* TiPt2S5Se in P3m1, In substitutional on Pt (site 2 of 2), 25% In substitution: r²SCAN+D3(BJ) lattice parameter a 3.548 Å, unit-cell parameter c 16.22 Å, mean dopant-site bond length (CN = 6) 2.572 Å, relative change in volume per atom 1.142 %
* In6NP5 in Pmm2, Ge substitutional on In (site 4 of 4), 1-in-12 replacement: DFT-r2SCAN lattice parameter a 4.051 Å, lattice constant b 12.27 Å, unit-cell parameter c 5.675 Å, mean dopant-site bond length (CN = 4) 2.371 Å, relative change in volume per atom -1.198 %
* W3Mo3Pt2 in P4mm, Mn substitutional on W (next to 2 Mo, 4 Pt and 6 W), 1-in-12 replacement: DFT-r2SCAN lattice parameter a 3.954 Å, unit-cell parameter c 7.889 Å, mean dopant-site bond length (CN = 12) 2.782 Å, relative change in volume per atom -0.457 %
* ZrNiAl-type LaPdSn: DFT-r2SCAN lattice parameter a 7.696 Å, unit-cell parameter c 4.218 Å, crystal density 8.382 g/cc, average nearest-neighbor distance ⟨dNN⟩ 2.961 Å, shortest nearest-neighbor distance 2.835 Å